{"formula": "ordered In1.25Ga0.75O3(0001) slab", "sg": "P63/mmc", "xc": "DFT (r2SCAN)", "specific surface energy [J/m2]": 1.2}
{"formula": "N3Nb2Sc", "sg": "C2/m", "xc": "DFT (r2SCAN)", "volume per atom [Å³ per atom]": 11}
{"formula": "Bi6C14Cs2Pb", "sg": "P-6", "xc": "r²SCAN+rVV10", "net magnetic moment μ [μ_B/atom]": 0.0}
{"formula": "InZr2(21-30) slab", "sg": "P63/mmc", "xc": "DFT (r2SCAN)", "work function Φ [eV]": 3.9}
{"formula": "BO4W(101) slab", "sg": "I41/amd", "xc": "r²SCAN+U", "VBM depth below vacuum [eV]": 5.7}
{"formula": "Ga3InSe5", "sg": "P1", "xc": "r²SCAN+rVV10", "shear modulus [GPa]": 15, "Young modulus [GPa]": 38}
{"formula": "LuPPt", "sg": "P-6m2", "xc": "DFT (r2SCAN)", "mass per unit volume [g/cm³]": 12.22, "decomposition energy ΔEd (compound minus competing phases) [meV per atom]": -23, "atomization energy per atom [eV/atom]": 5.88, "DOS at EF [per eV per atom]": 0.32}
{"formula": "Ca2Rh2Sn", "sg": "P4/mbm", "xc": "DFT (r2SCAN)", "shear modulus [GPa]": 27, "Young modulus [GPa]": 74}
{"formula": "O3RbSb", "sg": "P6322", "xc": "r²SCAN+rVV10", "net magnetic moment μ [μ_B/atom]": 0.0}
{"formula": "K2Ra2BaO4", "sg": "Cm", "xc": "hybrid DFT (HSE06)", "calculated Eg^dir [eV]": 2.15, "calculated band gap with SOC [eV]": 1.99}
{"formula": "Mg3In4Se9", "sg": "C2", "case": "(001) surface", "xc": "r²SCAN+rVV10", "specific surface energy [J/m2]": 0.6}
{"formula": "AlPt2Zr(10-12) slab", "sg": "P63/mmc", "xc": "DFT (r2SCAN)", "specific surface energy [J/m2]": 2.0}
{"formula": "BaLiP", "sg": "P63/mmc", "xc": "hybrid DFT (HSE06)", "net magnetic moment μ [μ_B/atom]": 0.0}
{"formula": "Y3Pt5Se", "sg": "Pmmn", "xc": "DFT (r2SCAN)", "mass per unit volume [g/cm³]": 12.39, "decomposition energy ΔEd (compound minus competing phases) [meV per atom]": 149, "atomization energy per atom [eV/atom]": 6.04, "DOS at EF [per eV per atom]": 0.32}
{"formula": "Mg4MnP6Rh6(111) slab", "sg": "Im-3m", "xc": "RPBE", "oxygen adsorption energy calculated with the RPBE functional [eV]": -0.19, "*CO adsorption energy ΔE from RPBE [eV]": -1.14, "RPBE adsorption energy of O relative to that of CO [eV]": 0.95}
{"formula": "Ge4MgO16Zn7", "sg": "P2", "case": "H at an interstitial site", "xc": "the study of a defect in DD-RSH-CAM (with r²SCAN's lattice and size correction)", "DD-RSH-CAM donor level of Hi below the conduction band minimum [eV]": 0.38, "DD-RSH-CAM acceptor ionisation energy of the defect, measured from the valence band edge [eV]": 5.15, "DD-RSH-CAM depth of the defect's deepest level from the nearer band edge [eV]": 0.38, "DD-RSH-CAM defect formation energy of the +1 hydrogen interstitial at the valence band edge (relative to gaseous H2) [eV]": -2.64}
{"formula": "CeI2Te2", "sg": "C2/m", "xc": "r²SCAN+rVV10", "remark": "the magnetic order is undecided", "max. atomic moment [μ_B]": 0.68, "magnetization [T]": 0.00}
{"formula": "Lu2Mn2B7C", "sg": "Pmc21", "case": "elements: metals", "xc": "DFT (r2SCAN)", "minimum anti-site pair energy [eV]": 4.62}
{"formula": "Pd5Ra", "sg": "P6/mmm", "xc": "DFT-PBEsol", "formation energy [eV/atom]": -0.3}
{"formula": "Ta8Au", "sg": "I4/mmm", "case": "no spin", "xc": "DFT (r2SCAN)", "formation energy [eV/atom]": -0.1}
{"formula": "I18Mg3Sn4Zr(0001) slab", "sg": "P3", "xc": "DFT (r2SCAN)", "specific surface energy [J/m2]": 0.0}
{"formula": "B2Ca3N4", "sg": "Pm-3m", "xc": "DD-r²SCANH", "calculated band gap [eV]": 4.2}
{"formula": "Ni4MnRe2As4TeO26", "sg": "P-1", "xc": "r²SCAN+U+rVV10", "shear modulus [GPa]": 61, "Young modulus [GPa]": 153}
{"formula": "CaF2H4N2Zn", "sg": "Cmcm", "xc": "hybrid DFT (HSE06)", "calculated band gap [eV]": 5.0}
{"formula": "VCr2C2H", "sg": "P-3m1", "xc": "DFT-PBEsol", "formation energy [eV/atom]": -0.3}
{"formula": "GeLaN3Sc4", "sg": "Cmcm", "xc": "DFT (r2SCAN)", "mass per unit volume [g/cm³]": 4.90, "decomposition energy ΔEd (compound minus competing phases) [meV per atom]": 44, "atomization energy per atom [eV/atom]": 5.95, "DOS at EF [per eV per atom]": 0.33}
{"formula": "orthorhombic sodium tantalum oxide", "sg": "Pnma", "lab value": "density 7.127 g/cm³ (single crystal)", "xc": "DFT (r2SCAN)", "mass per unit volume [g/cm³]": 7.16, "decomposition energy ΔEd (compound minus competing phases) [meV per atom]": -56, "atomization energy per atom [eV/atom]": 6.39}
{"formula": "AgIrO3", "sg": "P-1", "xc": "DFT (r2SCAN)", "mass per unit volume [g/cm³]": 8.76, "decomposition energy ΔEd (compound minus competing phases) [meV per atom]": 57, "atomization energy per atom [eV/atom]": 4.28, "DOS at EF [per eV per atom]": 0.25}
{"formula": "Au3Se4Ta", "sg": "P-43m", "xc": "r²SCAN+rVV10", "net magnetic moment μ [μ_B/atom]": 0.0}
{"formula": "ordered Ta0.5Nb0.5(112) slab", "sg": "P42/mmc", "xc": "DFT (r2SCAN)", "specific surface energy [J/m2]": 2.5}
{"formula": "Mn5Pt6Sb5", "sg": "I-4", "xc": "DFT (r2SCAN)", "incompressibility [GPa]": 116}
{"formula": "Be3Se4Zn", "sg": "Amm2", "xc": "derived from a search for surface states (r²SCAN+rVV10)", "remark": "may differ on a face or cut of like energy", "semi-local surface gap normalised to the bulk value, Eg,surf/Eg,bulk [%]": 91}